According to r²SCAN, the Zn<sub>In</sub>-Si<sub>In</sub> associate in cubic indium oxide (charge 0, on the In site with 6 O at 2.13 to 2.23 Å, atom: O with 1 Si at 1.65 Å and 2 In at 2.33 Å, 1.7 Å from the defect) has a ground-state q<sub>Bader</sub>(O) of -1.51 e and a Bader charge difference Δq of O (defective minus pristine crystal) of -0.22 e. At the r²SCAN level, Ca on Zr's site next to a vacancy of O in monoclinic ZrO2 (space group P21/c) (charge 0, on the O site with 3 Zr at 2.05 to 2.16 Å) shows a Bader charge of one O atom 2.2 Å from the defect center of -1.30 e, a Bader charge of one O atom 2.3 Å from the defect center of -1.30 e, a mean Bader charge per atom for 2 O atoms lying 2.5 Å from the defect center of -1.35 e, a Bader charge of one Zr atom 2.8 Å from the defect center of 2.60 e, a Bader charge of one O atom 2.8 Å from the defect center of -1.33 e and a mean Bader charge per atom for 2 O atoms lying 3.1 Å from the defect center of -1.32 e. At the r2SCAN on r2SCAN+rVV10 geometries level, an O atom (bonded to C and Hf; O-C 1.43 Å, O-Hf 1.97 Å; one of 2 alike) of intact adsorbed Hf(OtBu)4 on Al<sub>2</sub>O<sub>3</sub> (amorphous, 7.2 surface OH per nm²) (surface coverage 0.45 nm⁻²) (remark: one small patch, and a learned potential made the glass; the surface is metastable, as it has a lower form; partly dissociated, with a bond stretched by over 18%; a bond of the surface opens) shows a ground-state partial charge on O from Bader analysis of -1.21 e, an atoms-in-molecules (AIM) charge on O with the core vacancy present and its charge counted of -0.71 e, a ΔN<sub>Bader</sub> of the adsorbate (core-hole state minus ground state, overestimates charge transfer) of 0.09 and a CLS_max − CLS_min for O 1s over like atoms (initial state) of 0.06 eV. At the r²SCAN level, the H<sub>i</sub>-Si<sub>Hf</sub> associate in hafnon (hafnium silicate) (charge -1, atom: O with 2 Si at 1.66 to 1.67 Å and 1 Hf at 2.30 Å, 1.7 Å from the defect) shows a ground-state q<sub>Bader</sub>(O) of -1.60 e and a Bader charge difference Δq of O (defective minus pristine crystal) of -0.12 e. At the r2SCAN on r2SCAN+rVV10 geometries level, a surface O atom (bonded to H and Ge, and to Mg of the adsorbate; 0.1 Å below the adsorbate-free surface's top heavy atom) beside the adsorbed product of the step O-H* + MgCp2 → O-Mg(C5H5)* + CpH on Ge(100)-(2×1), with one OH and one H on each dimer, and every OH on the same side of the row (coverage 0.78 per nm²) (remark: the product may have lower forms) shows a ground-state partial charge on O from Bader analysis of -1.33 e and an atoms-in-molecules (AIM) charge on O with the core vacancy present and its charge counted of -0.85 e. According to r2SCAN on r2SCAN+rVV10 geometries, an O atom (in C2H3O2; bonded to C, and to 2 La of the surface; accepting an H bond from O) of the adsorbed product of the step OH* + AcOH → OAc* + H2O on (0001)-oriented hexagonal La<sub>2</sub>O<sub>3</sub> with a hydroxylated surface carrying 10.0 OH sites per nm² (surface coverage 0.83 nm⁻²) (remark: one of several forms of this termination; the surface is metastable, as it has a lower form; the product may have lower forms; a little less sure, as it converged slowly) has an atoms-in-molecules (AIM) charge on O with the core vacancy present and its charge counted of -0.76 e and a ΔN<sub>Bader</sub> of the adsorbate (core-hole state minus ground state, overestimates charge transfer) of 0.16. At the r2SCAN on r2SCAN+rVV10 geometries level, a surface O atom (bonded to Hf, and to Zn of the adsorbate; 0.1 Å above the adsorbate-free surface's top heavy atom) beside the adsorbed product of the step O-H* + O-ZnEt* → (O)2Zn* + C2H6 (earlier: ZnEt2 binds at O-H and loses Et as C2H6) on surface-hydroxylated m-HfO<sub>2</sub>(-111) (2.3 OH_t and 2.3 OH_br per nm²) (surface coverage 0.76 nm⁻²) (remark: the product may have lower forms) shows a ground-state partial charge on O from Bader analysis of -1.16 e and an atoms-in-molecules (AIM) charge on O with the core vacancy present and its charge counted of -0.70 e. According to r2SCAN on r2SCAN+rVV10 geometries, an O atom (in OH; bonded to H, and to Ti of the surface) of the adsorbed product of the step H2O → OH* + H* (H2O dissociates at a bond to H) on TiO<sub>2</sub>(110) (rutile, clean surface) (surface coverage 0.87 nm⁻²) (remark: the product may have lower forms) has a ground-state partial charge on O from Bader analysis of -1.17 e, an atoms-in-molecules (AIM) charge on O with the core vacancy present and its charge counted of -0.74 e and a ΔN<sub>Bader</sub> of the adsorbate (core-hole state minus ground state, overestimates charge transfer) of 0.39. According to r²SCAN, an added O atom (bonded to 6 Ti at 2.13 to 2.25 Å; 1.2 Å into the electrode from the electrode's outer plane that the polarization points towards) at O on N's site (1.2 Å into the electrode from the electrode's outer plane that the polarization points towards) in a stack of orthorhombic-phase Hf<sub>0.5</sub>Zr<sub>0.5</sub>O<sub>2</sub> with TiN(111) top and bottom electrodes (remark: one small model of the interface; the stack's own moments are left out) has a Bader partial charge q of oxygen (ground state) of -1.48 e. According to r2SCAN on r2SCAN+rVV10 geometries, an O atom (in C9H21O3Ti; bonded to C and Ti) of the adsorbed product of the step Ti(OiPr)4 → Ti(OiPr)3* + OiPr* on bare wurtzite ZnO(10-10) surface (surface coverage 0.75 nm⁻²) (remark: the product may have lower forms) has a ground-state partial charge on O from Bader analysis of -1.12 e, an atoms-in-molecules (AIM) charge on O with the core vacancy present and its charge counted of -0.69 e and a ΔN<sub>Bader</sub> of the adsorbate (core-hole state minus ground state, overestimates charge transfer) of 0.29. According to r²SCAN, F on O's site next to a vacancy of O in cubic Sc2O3 (space group Ia-3) (charge -1) (remark: leaves out electrons in basins with no nucleus) has a mean Bader charge per atom for 2 O atoms lying 3.1 Å from the defect center of -1.39 e, a Bader charge of one O atom 3.2 Å from the defect center of -1.40 e, a Bader charge of one O atom 3.3 Å from the defect center of -1.38 e, a Bader charge of one Sc atom 3.4 Å from the defect center of 2.07 e, a Bader charge of one Sc atom 3.6 Å from the defect center of 2.08 e and a Bader charge of one Sc atom 3.7 Å from the defect center of 1.71 e. According to r2SCAN on r2SCAN+rVV10 geometries, a surface O atom (bonded to Si, and to Al of the adsorbate; 0.3 Å below the adsorbate-free surface's top heavy atom) beside the adsorbed product of the step O-AlMe2* + N2O → O-AlMe(OMe)* + N2 (earlier: AlMe3 monomer binds at O-H and loses Me as CH4) on α-cristobalite SiO2(101) with 4.9 single silanols per nm² (coverage 0.61 per nm²) (remark: the product may have lower forms) has a ground-state partial charge on O from Bader analysis of -1.62 e and an atoms-in-molecules (AIM) charge on O with the core vacancy present and its charge counted of -0.89 e. At the r2SCAN on r2SCAN+rVV10 geometries level, an O atom (in H2O; bonded to 2 H, and to In of the surface; donating an H bond to O) of reacted H2O2 (split into O (on P) and H2O (on In)) on bare InP (110) substrate (surface coverage 0.68 nm⁻²) (remark: other products may be lower) shows a ground-state partial charge on O from Bader analysis of -1.28 e, an atoms-in-molecules (AIM) charge on O with the core vacancy present and its charge counted of -0.84 e and a ΔN<sub>Bader</sub> of the adsorbate (core-hole state minus ground state, overestimates charge transfer) of 0.31. According to r²SCAN, an O atom (bonded to 1 Si at 1.61 Å and 1 Hf at 2.00 Å with an angle of 141°; bonded to the added Si; 4.1 Å into the monoclinic HfO2(010) from the electrode's outer plane) at Si on Hf's site (3.1 Å into the monoclinic HfO2(010) from the electrode's outer plane) in a stack of TiN(001)/m-HfO<sub>2</sub>(010)/TiN(001) stack (remark: one small model of the interface; the stack has a lower, rebuilt form; includes a wider rearrangement of the stack) has a Bader partial charge q of oxygen (ground state) of -1.54 e and an on-site electron population difference, core-hole state minus ground state, in bands within ~1 eV of E<sub>F</sub> of 0.00. According to r²SCAN, Mg on Hf's site next to Ta on Hf's site in HfZrO4 (space group Pc) (polar orthorhombic phase, Hf and Zr in alternate (001) planes, charge -1) has a Bader charge of one O atom 4.1 Å from the defect center of -1.32 e and a Bader charge of one Hf atom 5.4 Å from the defect center of 2.65 e. According to r²SCAN, the Va<sub>O</sub>-Li<sub>Ga</sub> associate in β-gallium oxide (space group C2/m, monoclinic) (charge 0, on the O site with 3 Ga at 1.84 to 1.94 Å and the Ga site with 4 O at 1.84 to 1.87 Å, atom: O with 2 Ga at 1.78 to 1.85 Å and 1 Li at 1.79 Å, 1.8 Å from the defect) has a ground-state q<sub>Bader</sub>(O) of -1.33 e and a Bader charge difference Δq of O (defective minus pristine crystal) of -0.03 e. At the r²SCAN level, the bound O–vacancy pair, with the vacancy on the Ti site, in cubic titanium carbide (space group Fm-3m, cubic) (5 Ti and 2 C around the O atom, C of the host moved out of lattice position) shows a partial charge on oxygen from Bader analysis of -1.33 e and a V<sub>Bader</sub>(O) of 10.6 Å3. At the r²SCAN level, Co<sub>Mg</sub> in B1 magnesium oxide (q = +1) (remark: the ground state's spin is unsure) shows a mean Bader charge per atom for 6 O atoms lying 2.0 Å from the defect center of -1.49 e, a mean Bader charge per atom for 9 Mg atoms lying 3.0 Å from the defect center of 1.67 e and a mean Bader charge per atom for 2 Mg atoms lying 4.2 Å from the defect center of 1.67 e. According to r²SCAN, an extra O atom in amorphous Ru46W28N26 (in one cell, at the most stable site, with nearby atoms W 2.00, Ru 2.07, W 2.07, W 2.21 Å away) (remark: a most stable site has a host atom moved to another place, and a lower one may have been missed; a learned potential made the glass) has an O net atomic charge (Bader partitioning) of -1.15 e, an approximate partial volume of O of 6.5 Å3 and a max. host atom displacement (N moves most) of 1.66 angstrom. At the r2SCAN on r2SCAN+rVV10 geometries level, an O atom (in C3NiO3; bonded to C; one of 3 alike) of the adsorbed product of the step Ni(CO)4 → Ni(CO)3* + CO on β-Si<sub>3</sub>N<sub>4</sub>(0001) surface with 6.0 NH<sub>2</sub> and 6.0 NH groups per nm² (surface coverage 0.67 nm⁻²) (remark: the product may have lower forms) shows a ground-state partial charge on O from Bader analysis of -1.18 e and a CLS_max − CLS_min for O 1s over like atoms (initial state) of 0.17 eV. At the r²SCAN level, an O atom (bonded to 2 Zr at 2.02 to 2.20 Å and 1 W at 2.09 Å; 2.4 Å from the defect's centre; 1.8 Å into the orthorhombic Hf0.5Zr0.5O2 from the electrode's outer plane that the polarization points towards) at F on O's site (2.4 Å into the orthorhombic Hf0.5Zr0.5O2 from the electrode's outer plane that the polarization points towards) in a stack of W(001)/o-Hf<sub>0.5</sub>Zr<sub>0.5</sub>O<sub>2</sub>/W(001) capacitor with an excess of 6.0 O/nm² (remark: one small model of the interface; the stack has a lower, rebuilt form) shows a Bader partial charge q of oxygen (ground state) of -1.29 e and an on-site electron population difference, core-hole state minus ground state, in bands within ~1 eV of E<sub>F</sub> of -0.03. At the r²SCAN level, Hf on Y's site next to interstitial O in cubic Y2O3 (space group Ia-3) (charge -1, on the Y site with 6 O at 2.25 to 2.33 Å) shows a Bader charge of one O atom 3.4 Å from the defect center of -1.46 e, a mean Bader charge per atom for 2 O atoms lying 3.5 Å from the defect center of -1.44 e, a mean Bader charge per atom for 2 Y atoms lying 3.7 Å from the defect center of 2.19 e, a Bader charge of one O atom 5.0 Å from the defect center of -1.47 e, a Bader charge of one O atom 5.3 Å from the defect center of -1.47 e and a Bader charge of one Y atom 5.4 Å from the defect center of 2.20 e.